First-principles data

Crystal & Symmetry & System & Functional & Remark & Direct multiphonon hole capture cross-section at 300 K, charge state 0 [cm²] \\
\hline
beta-Si3N4 & P63/m & C on Si's site next to Ge on Si's site, net spin 1 μB at charge +1 and 0 μB at charge 0, in a metastable form at charge 0 & DD-r2SCAN + one-dimensional multiphonon theory with HSE06 coupling & one vibration describes it poorly; from an extrapolated curve; such values missed their lab check badly, and real capture can be far faster & 7.1e-15 \\